First-principles data

formula	space group	case	method	log10 of the dissolved donor atoms per cm³
chalcopyrite MgGeAs2	-	-	py-sc-fermi, on r²SCAN's energies with HSE06's band edges	15.7
brownmillerite Sr2In2O5	Ima2	put: donor, on: anion, density: saturated, kelvin: 300, level: hse06	py-sc-fermi, on HSE06's dopant levels and band edges	17.3